Simulation summary

According to r2SCAN, Nb3Ta3Li2O16 (C2, #5) has an average nearest-neighbor distance around Ta (CN = 6) of 2.001 Å and an average nearest-neighbor distance around Nb (CN = 6) of 2.010 Å. According to r2SCAN, NbTaV (Imma) has an average nearest-neighbor distance around Ta (CN = 6) of 2.647 Å. According to r2SCAN, thoreaulite (Ta2SnO6) has an average nearest-neighbor distance around Ta (CN = 6) of 2.004 Å. According to r2SCAN, TaSn2Sb3O12 (P1, #1) has an average nearest-neighbor distance around Ta (CN = 6) of 2.016 Å. At the r2SCAN level, LuTaSe4 (C2/c) shows an average nearest-neighbor distance around Ta (CN = 6) of 2.589 Å. At the r2SCAN level, ordered Ta0.75Nb0.25As (C2, #5) shows an average nearest-neighbor distance around Ta (CN = 6) of 2.618 Å and an average nearest-neighbor distance around Nb (CN = 6) of 2.621 Å.